DFT results

CoPd5GeSi2 (Amm2)
functional: MACE-MPA-0 (machine-learned potential)
shear modulus (VRH average): 48.90 GPa
E_VRH: 133.7 GPa
Poisson's ratio νH in the Hill approximation: 0.367
polycrystalline P-wave velocity: 4.996 km/s
aggregate shear-wave velocity VS: 2.287 km/s
elastic Debye temperature θD: 316.9 K

Mg₄CdZnO₆ (magnesium cadmium zinc oxide) (Pm)
functional: GGA-PBEsol
shear modulus (VRH average): 27.52 GPa
E_VRH: 75.39 GPa
maximum zone-centre vibrational frequency of the computational cell: 674.2 1/cm
formation energy referenced to the P4̄m2 phases of Mg₅ZnO₆ and Cd₅ZnO₆: 8.428 meV/atom
Poisson's ratio νH in the Hill approximation: 0.370
polycrystalline P-wave velocity: 6.301 km/s

BaRaCaSO₆ (F4̄3m)
functional: GGA-PBEsol
shear modulus (VRH average): 72.16 GPa
E_VRH: 182.4 GPa
elastic tensor component C11: 216.2 GPa
elastic tensor component C12: 84.94 GPa
elastic tensor component C44: 76.87 GPa

RbBaBi (P63/mmc)
functional: GAM
shear modulus (VRH average): 9.81 GPa
E_VRH: 24.37 GPa
elastic tensor component C11: 29.45 GPa
elastic tensor component C12: 12.86 GPa
elastic tensor component C13: 9.00 GPa
elastic tensor component C33: 23.00 GPa

ordered Ta₀.₂₅Nb₀.₇₅Cr₂ (P4̄m2)
functional: PET-OMat-S (machine-learned potential)
shear modulus (VRH average): 63.87 GPa
E_VRH: 174.7 GPa
maximum zone-centre vibrational frequency of the computational cell: 394.0 1/cm
formation energy referenced to the Fd3̄m phases of TaCr₂ and NbCr₂: -0.729 meV/atom
Poisson's ratio νH in the Hill approximation: 0.368
polycrystalline P-wave velocity: 5.931 km/s

Sc2TiZn6 (P6/mmm)
functional: MACE-MPA-0 (machine-learned potential)
shear modulus (VRH average): 55.12 GPa
E_VRH: 135.0 GPa
elastic tensor component C11: 184.0 GPa
elastic tensor component C12: 46.20 GPa
elastic tensor component C13: 43.30 GPa
elastic tensor component C33: 118.2 GPa

ScY₄N₅ (scandium yttrium nitride) (I4/m)
functional: GGA-PBEsol
shear modulus (VRH average): 131.5 GPa
E_VRH: 315.9 GPa
elastic tensor component C11: 355.5 GPa
elastic tensor component C12: 89.45 GPa
elastic tensor component C13: 86.16 GPa
elastic tensor component C33: 352.7 GPa

Be2Zn5S5Te2 (R3m)
functional: PET-OMat-S (machine-learned potential)
shear modulus (VRH average): 26.84 GPa
E_VRH: 70.24 GPa
elastic tensor component C11: 91.98 GPa
elastic tensor component C12: 41.66 GPa
elastic tensor component C13: 38.52 GPa
elastic tensor component C33: 136.0 GPa